DFT results

crystal & symmetry & case & theory & remark & surface formation energy [J/m²] \\
\hline
BaMg2AuAg & I4mm & (100) surface, 6.7 Å film & mBEEF & doubtful: it includes the strain energy of another functional's geometry & 0.7 \\
RhPd5 & Cmmm & (010) surface, 11.6 Å film & r2SCAN+D3(BJ)-ATM & - & 2.0 \\
AlCa₂Si & Amm2 & (0 1 0) surface plane, 6.6 Å film & HISS & doubtful: it includes the strain energy of another functional's geometry & 0.9 \\
BaF₆V₂ & P-31m & (11-20) surface plane, 11.0 Å film & DFT-PBEsol & not the ground state & 0.6 \\
Ru₅SnTi₄ & P4/mmm & (1 1 0) surface plane, 6.5 Å film & HISS & doubtful: it includes the strain energy of another functional's geometry & 2.8 \\
NiPZr₄ & P4/mcc & (1 0 1) surface plane, 4.1 Å film & SevenNet-l3i5 (machine-learned potential) & - & 1.4 \\
Co₂CsP₂ & I4/mmm & (1 0 0) surface plane, 5.5 Å film & DFT (r2SCAN) & - & 1.1 \\
Cs2NaVO4 & P21/m & (010) surface, 15.3 Å film & PET-OMAD-S (machine-learned potential) & - & 0.3 \\